Within r²SCAN, hexagonal FeGe (at 600 K) (remark: metallic, and in good metals electrons carry most of the heat; the lattice part leaves out scattering by electrons, so may be too high) is found to have a lattice thermal conductivity along the a axis within a single 100 nm grain of 3.3 W/(m K), a grain-interior phonon thermal conductivity parallel to b at 100 nm grain size of 3.3 W/(m K) and a lattice contribution to the thermal conductivity along c within one grain of size 100 nm of 3.9 W/(m K).
tokyoite (Ba2MnV2O8(OH)) (at 300 K) was studied in r2SCAN+U, where its lattice thermal conductivity along the a axis within a single 100 nm grain equals 1.1 W/(m K), its grain-interior phonon thermal conductivity parallel to b at 100 nm grain size equals 1.4 W/(m K) and its lattice contribution to the thermal conductivity along c within one grain of size 100 nm equals 1.2 W/(m K).
BiS2 (bismuth sulfide) [#12] (at 300 K) was studied in r2SCAN+rVV10, where its lattice thermal conductivity along the a axis within a single 100 nm grain equals 1.3 W/(m K), its grain-interior phonon thermal conductivity parallel to b at 100 nm grain size equals 3.2 W/(m K) and its lattice contribution to the thermal conductivity along c within one grain of size 100 nm equals 0.99 W/(m K).
Cu2MnGeS4 [I-42m] (at 300 K) was studied in r²SCAN, where its lattice thermal conductivity along the a axis within a single 100 nm grain equals 3.3 W/(m K), its grain-interior phonon thermal conductivity parallel to b at 100 nm grain size equals 3.3 W/(m K) and its lattice contribution to the thermal conductivity along c within one grain of size 100 nm equals 2.8 W/(m K).
Within r2SCAN+rVV10, Sr3As2 (strontium arsenide) [#62] (at 600 K) is found to have a lattice thermal conductivity along the a axis within a single 100 nm grain of 0.75 W/(m K), a grain-interior phonon thermal conductivity parallel to b at 100 nm grain size of 0.98 W/(m K) and a lattice contribution to the thermal conductivity along c within one grain of size 100 nm of 0.62 W/(m K).
Within r2SCAN+rVV10, CoCrS2 (cobalt chromium sulfide) [#115] (at 600 K) (remark: metallic, and in good metals electrons carry most of the heat; the lattice part leaves out scattering by electrons, so may be too high) is found to have a lattice thermal conductivity along the a axis within a single 100 nm grain of 8.9 W/(m K), a grain-interior phonon thermal conductivity parallel to b at 100 nm grain size of 8.9 W/(m K) and a lattice contribution to the thermal conductivity along c within one grain of size 100 nm of 0.84 W/(m K).
Gd2OSeF2 [#176] (at 300 K) was studied in r²SCAN, where its lattice thermal conductivity along the a axis within a single 100 nm grain equals 1.3 W/(m K), its grain-interior phonon thermal conductivity parallel to b at 100 nm grain size equals 1.3 W/(m K) and its lattice contribution to the thermal conductivity along c within one grain of size 100 nm equals 4.7 W/(m K).
Within r²SCAN, ZnBeSe2 (zinc beryllium selenide) [#122] (at 300 K) is found to have a lattice thermal conductivity along the a axis within a single 100 nm grain of 7.5 W/(m K), a grain-interior phonon thermal conductivity parallel to b at 100 nm grain size of 7.5 W/(m K) and a lattice contribution to the thermal conductivity along c within one grain of size 100 nm of 6.8 W/(m K).
Within r²SCAN, Nd4Si3S12 [#161] (at 300 K) is found to have a lattice thermal conductivity along the a axis within a single 100 nm grain of 0.37 W/(m K), a grain-interior phonon thermal conductivity parallel to b at 100 nm grain size of 0.37 W/(m K) and a lattice contribution to the thermal conductivity along c within one grain of size 100 nm of 0.76 W/(m K).
Within r2SCAN+rVV10, Ga2TeSe4 [I4/m] (at 300 K) is found to have a lattice thermal conductivity along the a axis within a single 100 nm grain of 2.4 W/(m K), a grain-interior phonon thermal conductivity parallel to b at 100 nm grain size of 2.4 W/(m K) and a lattice contribution to the thermal conductivity along c within one grain of size 100 nm of 3.8 W/(m K).
Ca2YSbO6 [Pc] (at 300 K) was studied in r²SCAN, where its lattice thermal conductivity along the a axis within a single 100 nm grain equals 1.4 W/(m K), its grain-interior phonon thermal conductivity parallel to b at 100 nm grain size equals 1.4 W/(m K) and its lattice contribution to the thermal conductivity along c within one grain of size 100 nm equals 1.4 W/(m K).
Within r²SCAN, BiCu3S4 (bismuth copper sulfide) [#121] (at 300 K) (remark: metallic, and in good metals electrons carry most of the heat; the lattice part leaves out scattering by electrons, so may be too high) is found to have a lattice thermal conductivity along the a axis within a single 100 nm grain of 2.1 W/(m K), a grain-interior phonon thermal conductivity parallel to b at 100 nm grain size of 2.1 W/(m K) and a lattice contribution to the thermal conductivity along c within one grain of size 100 nm of 1.3 W/(m K).
Tm6UO12 (thulium uranium oxide) [#148] (at 300 K) was studied in r²SCAN, where its lattice thermal conductivity along the a axis within a single 100 nm grain equals 2.9 W/(m K), its grain-interior phonon thermal conductivity parallel to b at 100 nm grain size equals 2.9 W/(m K) and its lattice contribution to the thermal conductivity along c within one grain of size 100 nm equals 4.0 W/(m K).
Within r²SCAN, Ca2MnAs2 [Cmc21] (at 300 K) is found to have a lattice thermal conductivity along the a axis within a single 100 nm grain of 2.8 W/(m K), a grain-interior phonon thermal conductivity parallel to b at 100 nm grain size of 1.5 W/(m K) and a lattice contribution to the thermal conductivity along c within one grain of size 100 nm of 2.2 W/(m K).
beta-FeP4 (at 300 K) was studied in r²SCAN, where its lattice thermal conductivity along the a axis within a single 100 nm grain equals 26 W/(m K), its grain-interior phonon thermal conductivity parallel to b at 100 nm grain size equals 21 W/(m K) and its lattice contribution to the thermal conductivity along c within one grain of size 100 nm equals 20 W/(m K).
CuZn2(PO4)2 [#2] (at 300 K) was studied in r²SCAN, where its lattice thermal conductivity along the a axis within a single 100 nm grain equals 5.3 W/(m K), its grain-interior phonon thermal conductivity parallel to b at 100 nm grain size equals 4.2 W/(m K) and its lattice contribution to the thermal conductivity along c within one grain of size 100 nm equals 3.8 W/(m K).